The (001) surface of Hf6CuZn5 in Immm (20.7 Å film) was studied in GGA-PBEsol, where its surface formation energy equals 2.0 J/m^2.

The (010) surface plane of LaCoC2 in Cc, monoclinic (5.4 Å slab) was studied in r²SCAN, where its surface formation energy equals 1.3 J/m^2.

The (10-11) surface plane of Ba2SeH2 in P-3m1, trigonal (13.9 Å slab) was studied in DFT-LDA (remark: doubtful: it includes the strain energy of another functional's geometry), where its surface formation energy equals 0.7 J/m^2.

The (010) surface of Cu2ZnSiS3Te in Cm (3.8 Å film) was studied in GGA-PBEsol, where its surface formation energy equals 0.5 J/m^2.

The (100) surface plane of In5GaSb6 in C2, monoclinic (20.5 Å slab) was studied in PBEsol+D3(BJ) (remark: doubtful: it includes the strain energy of another functional's geometry), where its surface formation energy equals 0.7 J/m^2.

The (110) surface plane of TiRuRhZn in F-43m, cubic (8.5 Å slab) was studied in r²SCAN, where its surface formation energy equals 2.2 J/m^2.

Within HISS+SOC, the (0001) surface plane of Rh3Ga2Al2 in R-3m, rhombohedral (20.2 Å slab) (remark: doubtful: it includes the strain energy of another functional's geometry) is found to have a surface formation energy of 1.3 J/m^2.

The (010) surface plane of HfNb11 in Cmmm, orthorhombic (7.0 Å slab) was studied in r²SCAN, where its surface formation energy equals 2.2 J/m^2.